Calculated properties

| Crystal | Case | Theory | Remark | Solution energy (taking up rock-salt SrO and giving off monoclinic ZrO2) [eV per Sr] | Magnitude of the change on doping in the vacuum-level step [eV] |
|---|---|---|---|---|---|
| unsupported 6-cation-layer ZrO₂ (111) slab cleaved from the monoclinic P21/c phase | bare, defects per 49 Å²: 1 Sr on Zr and 1 V_O, dopant position: middle layers | PBEsol on r²SCAN+rVV10 geometries | not checked against measurements | 1.238 | 0.28 |